Calculated properties

## alpha-Al₂O₃ in R-3c, #167, O self-interstitial, charge +2, spin 1, about C1 symmetry, nucleus: O with 4 Al at 1.88 to 2.02 Å, 3.48 Å from the atom with the most spin
DD-PBE0 on HSE06 geometries results
remark: a lower, rearranged state exists; the ground state is unsure
a_iso(¹⁷O): -3.31 MHz
oxygen-17 anisotropic hyperfine constant b, defined by A∥ = a + 2b: -2.02 MHz
eQV_zz/h at the ¹⁷O nucleus: 2.34 MHz
net unpaired spin inside the atomic Voronoi polyhedron: 0.021 electrons

## α-quartz O₂Si in P3₂21, #154, F atom occupying an O lattice site next to H at an interstitial site, charge +1, spin 1/2, about C1 symmetry, nucleus: O with 2 Si at 1.61 to 1.62 Å, 2.27 Å from the atom with the most spin
HSE06 hybrid DFT results
remark: this charge is never the stable one
a_iso(¹⁷O): -15.6 MHz
oxygen-17 anisotropic hyperfine constant b, defined by A∥ = a + 2b: -5.63 MHz
eQV_zz/h at the ¹⁷O nucleus: -5.36 MHz
asymmetry of the EFG tensor: 0.10
net unpaired spin inside the atomic Voronoi polyhedron: 0.029 electrons
local s-channel spin population (PAW-sphere projection): 0.002 electrons

## HfSiO4 in I41/amd, vacancy of O next to interstitial H, charge 0, spin 1/2, about Cs symmetry, nucleus: O with 1 Si at 1.62 Å and 2 Hf at 2.10 to 2.25 Å, 5.74 Å from the atom with the most spin
HSE06 hybrid DFT results
remark: this charge is never the stable one
a_iso(¹⁷O): -20.7 MHz
oxygen-17 anisotropic hyperfine constant b, defined by A∥ = a + 2b: -0.97 MHz
eQV_zz/h at the ¹⁷O nucleus: -2.97 MHz
asymmetry of the EFG tensor: 0.79
net unpaired spin inside the atomic Voronoi polyhedron: 0.012 electrons
local s-channel spin population (PAW-sphere projection): 0.002 electrons

## monoclinic HfO₂, N atom occupying an O lattice site next to a Si atom occupying a Hf lattice site, charge 0, spin 1/2, on the O site with 4 Hf at a mean 2.20 Å, about C1 symmetry, nucleus: O with 3 Hf at 2.06 to 2.15 Å, 2.39 Å from the atom with the most spin
DD-PBE0 on HSE06 geometries results
remark: this charge is never the stable one
a_iso(¹⁷O): -49.9 MHz
oxygen-17 anisotropic hyperfine constant b, defined by A∥ = a + 2b: -25.5 MHz
eQV_zz/h at the ¹⁷O nucleus: -1.31 MHz
net unpaired spin inside the atomic Voronoi polyhedron: 0.151 electrons

## monoclinic O₂Zr in P2₁/c, #14, Ge atom occupying a Zr lattice site, charge -1, spin 1/2, about C1 symmetry, nucleus: O with 1 Ge at 1.84 Å and 2 Zr at 2.07 to 2.17 Å, 1.84 Å from the atom with the most spin
r2SCAN on HSE06 geometries results
remark: this charge is never the stable one; in a test radical the isotropic part was over 25% off the all-electron value
a_iso(¹⁷O): -48.4 MHz
oxygen-17 anisotropic hyperfine constant b, defined by A∥ = a + 2b: -13.2 MHz

## anatase O₂Ti in I4₁/amd, #141, Y atom occupying a Ti lattice site, charge +1, spin 1, about D2d symmetry, nucleus: O with 3 Ti at 1.92 to 1.99 Å, 2.68 Å from the atom with the most spin, mean of 8 alike
DD-PBE0 on HSE06 geometries results
remark: a lower, rearranged state exists
a_iso(¹⁷O): -4.52 MHz
oxygen-17 anisotropic hyperfine constant b, defined by A∥ = a + 2b: -3.62 MHz
net unpaired spin inside the atomic Voronoi polyhedron: 0.042 electrons

## GaInO₄Zn in P2/m, #10, Sb atom occupying a Ga lattice site, Ga and Zn ordered in rows, charge +1, spin 1/2, about Cs symmetry, nucleus: O with 1 Ga at 1.88 Å, 1 Sb at 2.02 Å and 1 Zn at 2.03 Å, 2.02 Å from the atom with the most spin, mean of 2 alike
PBEsol on HSE06 geometries results
remark: this charge is never the stable one
a_iso(¹⁷O): -142 MHz
oxygen-17 anisotropic hyperfine constant b, defined by A∥ = a + 2b: -17.6 MHz
eQV_zz/h at the ¹⁷O nucleus: 5.27 MHz
net unpaired spin inside the atomic Voronoi polyhedron: 0.126 electrons

## β-Ga₂O₃ in C2/m, #12, Cr atom occupying a Ga lattice site, charge +1, spin 1, on the Ga site with 6 O at a mean 2.00 Å, about Cs symmetry, nucleus: O with 2 Ga at 1.86 to 2.01 Å and 1 Cr at 1.88 Å, 1.88 Å from the atom with the most spin, mean of 2 alike
HSE06 hybrid DFT results
a_iso(¹⁷O): 2.17 MHz
oxygen-17 anisotropic hyperfine constant b, defined by A∥ = a + 2b: 2.33 MHz
eQV_zz/h at the ¹⁷O nucleus: 4.14 MHz
asymmetry of the EFG tensor: 0.61
net unpaired spin inside the atomic Voronoi polyhedron: 0.006 electrons
local s-channel spin population (PAW-sphere projection): -0.001 electrons